Simulation summary

At the hybrid DFT (HSE06) level, Bi(Pt) in tetragonal PtTiSr2O6 in I4/m (site fraction 1/4) shows a computed largest energy gap near the Fermi level of 0.823 eV and a computed energy gap between occupied and unoccupied states of 0.000 eV.

According to HSE06+D3(BJ), HfTeSe4 in P2/m has an electron effective mass m* of 0.19 m_0.

According to r2SCAN+D3(BJ)-ATM, RbScTe2 in R-3m has a volume per atom of 33.7 Å³ per atom.

At the r2SCAN+rVV10 level, a rhombohedral RuTaPb2O6(11-20) slab in R-3 (film 5.6 angstroms in thickness) shows a magnetic moment per atom of 0.10 μB per atom.

At the r2SCAN+rVV10 level, a 2D slab of rhombohedral NiSeS in R-3m (1L) shows a work function Φ of 5.11 eV.

According to hybrid DFT (HSE06), La3Au8In3 in P-1 has an electronic density of states near the Fermi level (within about 0.4 eV) of 0.424 states/eV per atom.

At the rigid-ion Morse (force field) level, triclinic TiZrMg4O8 in P-1 shows a B0 of 149 GPa.

At the DFT (r2SCAN) level, neutral Si(Pd) (11-fold site) in hexagonal Pd6SrSi4 in P-6m2 (33-atom supercell, referenced to the pure elements) shows an energy of formation of 2.50 eV.

At the DFT (PBEsol) level, the (11-20) surface of SrCoAsO6 in P312 (9.7 Å film) shows a conduction band minimum below the vacuum level of 6.63 eV.

According to DFT (PBEsol), orthorhombic Co2FeSiGe in Pmma has a ρ of 7.691 g/cc, an average nearest-neighbour interatomic distance of 2.344 angstrom, an a-axis lattice constant of 4.827 angstrom, a unit-cell parameter b of 3.774 angstrom, a c of 6.505 angstrom and an average distance from Ge to its 6 nearest neighbors of 2.365 angstrom.

According to SevenNet-l3i5 (machine-learned potential), tetragonal Al9Ag2Ti in P4/mmm has a formation energy per atom of -0.11 eV per atom.

According to MVS, a tetragonal Ru2W(001) slab in I4_1/amd (film 11.7 angstroms in thickness) has a work function Φ of 4.90 eV.

According to HISS, orthorhombic Pb3In3Cu4Ti6 in Amm2 has a volume per atom of 17.7 Å³ per atom.

According to MACE-MPA-0 (machine-learned potential), monoclinic Au6PdCoMn in Cm has an aggregate shear-wave velocity VS of 1.478 km s⁻¹ and a Debye characteristic temperature from elastic data of 194.3 K.

At the PET-MAD-S 1.6 (machine-learned potential) level, a trigonal PbLiRbCl6(11-20) slab in P312 (film 9.9 angstroms in thickness) shows a surface energy σ of 0.24 J/m².

At the r2SCAN+D3(BJ)-ATM level, neutral Sb(Ga) in tetragonal Al3GaAs2Sb2 in P-4m2 (32 atoms/cell) shows a total spin magnetic moment of the cell of 0.000 μB and a maximum local spin moment of 0.000 μB.

At the optB88-vdW level, an orthorhombic SnZrS4(110) slab in Imma (film 7.7 angstroms in thickness) shows a computed minimum direct band gap of 0.702 eV.

At the r2SCAN+D3(BJ) level, monoclinic WTa2S6 in C2/m shows a volume per atom of 18.9 Å³ per atom.

According to DFT (PBEsol), Er substituting for Y (14-fold site) in Y8Ni in P-62m (6.25% Er) (remark: doubtful) has a total spin magnetic moment of the cell of 2.265 μB.

According to MS0, neutral Ca(Te) in tetragonal CaSrTe4 in P4/nbm (24-atom supercell, referenced to the pure elements) has an energy of formation of -0.30 eV.

According to DFT (r2SCAN), neutral V(Br) in hexagonal MnFrBr3 in P6_3/mmc (30-atom supercell, referenced to the pure elements) (remark: not the ground state) has an energy of formation of 3.62 eV.

At the optPBE-vdW level, rhombohedral Cu2AuLa in R3m shows an electronic density of states near the Fermi level (within about 0.2 eV) of 0.628 states/eV per atom and an avg. Fermi velocity vF of 4.338 10⁵ m/s.

According to DFT (PBEsol), neutral V(Ti) in trigonal Hf2TiC2N in P3m1 (24 atoms/cell) has an electronic density of states near the Fermi level (within about 0.4 eV) of 0.242 states/eV per atom.

According to hybrid DFT (HSE06), a monoclinic Ti2CoS4(100) slab in C2/m (film 11.0 angstroms in thickness) has a computed band-gap energy of 0.00 eV.